Computed values

1. MgZnO2 [R-3m], neutral O interstitial, under -1.6% of biaxial strain in the (0001) plane ({111} on the underlying cubic axes), 28-atom cell: HSEsol computed width of the largest electronic gap close to EF 4.381 eV, computed HOMO-LUMO energy gap ΔEHL 4.381 eV [observed: Mg0.5Zn0.5O (alloy): band gap = 4.5 eV (film)]
2. tetragonal Rb3TaO8 [I-42m], fluorine substituting for oxygen (site 1 of 2), 1 of 16 replaced: revTPSS computed width of the largest electronic gap close to EF 2.967 eV, computed HOMO-LUMO energy gap ΔEHL 0.792 eV